Calculated properties

1. C11b MoSi2 with Si substituted on Mo sites at the (112)[1-10] symmetric tilt grain boundary, areal concentration: one antisite defect in every 0.82 nm²: PBEsol (remark: not checked against measurements; the antisite atom relaxes over 1 Å off that site) segregation energy from a substitutional site in bulk MoSi2 (negative if bound) (most stable site) -2.52 eV
2. Cl substituting for Mo at the metastable form of the coincidence interface of tetragonal MoSi2(110) with O-terminated α-quartz SiO2(0001), one solute per 1.59 nm² of interface, lattice-matched at 9:7 surface cells with a 19° twist, mismatch strain of 4.4% and 4% taken up by SiO2: RPBE (remark: not checked against measurements; an idealized interface, with no sites tried inside the SiO2; the partner has distorted; the clean interface may be only metastable; a lower, rearranged form isn't counted; the solute relaxes over 1 Å off that site) segregation energy from a substitutional site in bulk MoSi2 (negative if bound) (most stable site) -6.44 eV